Simulation summary

r2SCAN+rVV10 predicts that tetragonal RbV2HS2 (P4/mmm) has a cell volume per atom of 17.8 Å^3/atom. DFT (PBE) predicts that tetragonal uranium iridium germanide (UIr2Ge2) (P4/nmm) has a ΔHf of -0.47 eV atom⁻¹.